Calculated properties

CuBiSe$_{2}$ (R$\bar{3}$m, rhombohedral) by r2SCAN (remark: without LO-TO splitting) => top optical phonon 165 cm⁻¹
KSbP2S6 (P21) by r2SCAN+rVV10 (remark: without LO-TO splitting) => top optical phonon 669 cm⁻¹
NaSiBO$_{4}$ (R3c, rhombohedral) by r2SCAN+rVV10 (remark: without LO-TO splitting) => top optical phonon 1180 cm⁻¹
Rb2PbF6 (P-3m1) by r2SCAN (remark: without LO-TO splitting) => top optical phonon 510 cm⁻¹
BiCaO$_{2}$Br (Cmcm, orthorhombic) by HSE06 (remark: without LO-TO splitting) => top optical phonon 575 cm⁻¹
Rb2(Cl3)(ClO4) (I-42m) by HSE06 (remark: without LO-TO splitting) => top optical phonon 1138 cm⁻¹
CsLaSe$_{2}$O$_{8}$ (P2$_{1}$/c, monoclinic) by r2SCAN (remark: without LO-TO splitting) => top optical phonon 924 cm⁻¹
HgGeTe$_{5}$ (I$\bar{4}$, tetragonal) by r2SCAN+rVV10 (remark: without LO-TO splitting) => top optical phonon 218 cm⁻¹
Ac2Hf3O9 (P-3c1) by r2SCAN (remark: without LO-TO splitting) => top optical phonon 848 cm⁻¹
Ga$_{2}$AcLaO$_{6}$ (R32, rhombohedral) by r2SCAN (remark: without LO-TO splitting) => top optical phonon 716 cm⁻¹
scheelite-type TcNaO$_{4}$ by r2SCAN (remark: without LO-TO splitting) => top optical phonon 942 cm⁻¹
TlRhNbLi (F$\bar{4}$3m, cubic) by r2SCAN (remark: without LO-TO splitting) => top optical phonon 388 cm⁻¹
orthorhombic W$_{3}$Lu$_{2}$O$_{12}$ by r2SCAN (remark: without LO-TO splitting) => top optical phonon 1022 cm⁻¹
tetragonal InTlTe$_{2}$ (I4/mcm, tetragonal) by r2SCAN (remark: without LO-TO splitting) => top optical phonon 186 cm⁻¹
Pb$_{4}$O$_{3}$I$_{2}$ (C222, orthorhombic) by r2SCAN+rVV10 (remark: without LO-TO splitting) => top optical phonon 455 cm⁻¹
Sc2ZrO5 (Cmcm) by r2SCAN (remark: without LO-TO splitting) => top optical phonon 736 cm⁻¹